Computed values

DFT (r2SCAN) gives the Mg-Hf-Pd compound Mg₄HfPd₁₅ [P4/mmm] a field gradient Vzz (Hf) of -1.30 ×10²¹ V/m², a field gradient's asymmetry (Hf) of 0.00, a quadrupole coupling size (Hf) of 106 MHz and a highest NQR line (Hf) of 22.8 MHz.
r²SCAN+U predicts that PuTiF7 [P21] has a volume of 15 Å³ per atom.
r²SCAN shifted to the HSE06 gap gives Zn₈TeSe₇ [F4̄3m] a direct absorption at 589 nm of 0.00 per μm and an efficiency of an ideal solar cell 0.5 μm thick by direct absorption of 18.2 %.
DFT (r2SCAN) predicts that the Mg-Zn-In compound Mg₈ZnIn₂ [Immm] has an elastic constant (C44) of 24.3 GPa, an elastic constant (C55) of 12.9 GPa and an elastic constant (C66) of 31.0 GPa.
DFT (r2SCAN) gives MgTaTeO₆ [P3̄1c] a spin polarisation of current of -59 %.
DFT (r2SCAN) predicts that Ca2NiCuP2 [P-6m2] has a bulk modulus of 87 GPa.
DFT (r2SCAN) gives Y6Mg23 [Fm-3m] a volume of 25 Å³ per atom.
DFT (r2SCAN) predicts that Y₃TaO₇ (yttrium tantalum oxide) [C222₁] has an elastic constant (C44) of 104 GPa, an elastic constant (C55) of 98.2 GPa and an elastic constant (C66) of 77.5 GPa.
r²SCAN with spin–orbit coupling predicts that NaSbSeS [R3m] has a valence spin splitting of 76 meV, a conduction spin splitting of 0.00 meV and a conduction spin splitting coefficient α of 0.10 eV Å.
DFT (r2SCAN) gives Cu3In3O8 [P21/c] a magnetic moment of 0.0 μB per atom.
DFT (r2SCAN) gives Ta3B4 [Immm] an electrons per atom (filled shells, Ta 5d) of 4.0, a band centre from the Fermi level (filled shells, Ta 5d) of -4.14 eV, an electrons per atom (filled shells, B 2p) of 2.5 and a band centre from the Fermi level (filled shells, B 2p) of -5.87 eV.
r²SCAN+rVV10 predicts that Rb3La3PuS8 [R-3m] has a formation energy of -2.1 eV per atom.
r²SCAN+rVV10 predicts that C₁₂H₁₈NiO₄ [P1̄] has a formation energy of -0.3 eV per atom.
DFT (r2SCAN) predicts that Sr₂Ni₆B (strontium nickel boride) [Fm3̄m] has a calculated band gap of 0.0 eV.
DFT (r2SCAN) predicts that the Ca-Pd-Ga compound CaPd₂Ga [R3̄m] has a width of hyperbolic range of 0.18 eV and a mean interband ε2 from 800 to 2500 nm of 4.7.
DFT (r2SCAN) gives the Ho-Cr-Al compound HoCr₄Al₈ [I4/mmm] a states at the Fermi level of 0.28 per eV per atom.